Simulation summary

K2PtC2 in P-3m1, neutral Pt vacancy, 30-atom cell, from the pure elements / r2SCAN meta-GGA / formation energy 2.12 eV
monoclinic Li₂MnO₃, neutral vacant Li site (site 2 of 3), 36-atom cell, from the pure elements / DFT (PBEsol) / formation energy 4.13 eV
HfZrGeSnO8 in I-4, neutral H interstitial, 24-atom cell, from the pure elements / DFT (PBEsol) / formation energy 2.71 eV
ScInAl₂N₄ in P3m1, neutral vacant Sc site, 32-atom cell, from the pure elements / r2SCAN meta-GGA / formation energy 9.69 eV
In4Ga3AlN8 in P-4, neutral N interstitial, 32-atom cell, from the pure elements / SevenNet-l3i5 (machine-learned potential) / formation energy 2.84 eV
Sc₅InN₆ in P3̄m1, neutral vacant Sc site (site 1 of 3), 36-atom cell, from the pure elements / r2SCAN meta-GGA / formation energy 10.23 eV
Ge₃Si₃N₈ in P6̄, neutral vacant N site (next to 2 Ge and 1 Si), 28-atom cell, from the pure elements / MACE-MPA-0 (machine-learned potential) / formation energy 2.83 eV
RhNiAs in P4/nmm, neutral vacant Rh site, 24-atom cell, from the pure elements / r2SCAN meta-GGA / formation energy 0.90 eV
GaAlPN in Pmm2, neutral Al self-interstitial, 32-atom cell, from the pure elements / RPBE (remark: doubtful: it includes the strain energy of another functional's geometry) / formation energy 2.61 eV
Hf₂ZrTiO₈ in P4̄2m, neutral vacant Hf site, 24-atom cell, from the pure elements / PET-OMat-S (machine-learned potential) / formation energy 16.19 eV
Mg2SiGeO6 in Cm, neutral O interstitial, 30-atom cell, from the pure elements / TPSS (remark: doubtful: it includes the strain energy of another functional's geometry) / formation energy 0.93 eV
WMoS3Te in P3m1, neutral S vacancy (site 5 of 6), 36-atom cell, from the pure elements / PBE+D3(BJ) / formation energy 3.49 eV
InAl₂As₃ in P3m1, neutral vacant As site (next to 3 Al and 1 In), 54-atom cell, from the pure elements / PET-OMat-S (machine-learned potential) / formation energy 3.27 eV
MoNbS4 in P-6m2, neutral Mo interstitial, 24-atom cell, from the pure elements / SevenNet-0 (machine-learned potential) (remark: doubtful: it includes the strain energy of another functional's geometry) / formation energy -0.46 eV
Sc₂Ge₂Te₅ in P3̄m1, neutral O interstitial defect, 36-atom cell, from the pure elements / rev-vdW-DF2 (remark: doubtful) / formation energy -0.77 eV
CoNi₂S₄ in I4₁/amd, neutral Co self-interstitial, 28-atom cell, from the pure elements / DFT (PBEsol) / formation energy 0.14 eV
InAl3P4 in P3m1, neutral In vacancy, 32-atom cell, from the pure elements / DFT (PBE) / formation energy 3.52 eV
GaS, neutral antisite S on the Ga sublattice in a sheet, 36-atom cell, S-rich / SevenNet-l3i5 (machine-learned potential) / formation energy 1.36 eV
TiMoSe₂Te₂ in P3m1, neutral antisite Se on the Te sublattice (next to 3 Mo), 24-atom cell, from the pure elements / MACE-MPA-0 (machine-learned potential) (remark: doubtful: it includes the strain energy of another functional's geometry) / formation energy -0.50 eV
LiRhAl₂ in I4/mmm, neutral vacant Rh site, under +2% of biaxial strain in the (001) plane, 32-atom cell, from the pure elements / PET-OMat-S (machine-learned potential) / formation energy 2.87 eV
Sb4S3Se3 in Pm, neutral S interstitial, 40-atom cell, from the pure elements / rev-vdW-DF2 / formation energy 0.73 eV
Na₂SeO₄ in Fddd, neutral Na self-interstitial, 28-atom cell, from the pure elements / DFT (PBE) / formation energy 0.42 eV
zinc-blende BP in F-43m, neutral B vacancy, 54-atom cell, P-rich / PBE+D3(BJ) (remark: doubtful: it includes the strain energy of another functional's geometry) / formation energy 2.94 eV
SnSi₅Ge₆ in Pm, neutral Ge self-interstitial, 24-atom cell, from the pure elements / DFT (PBE) (remark: doubtful) / formation energy 3.10 eV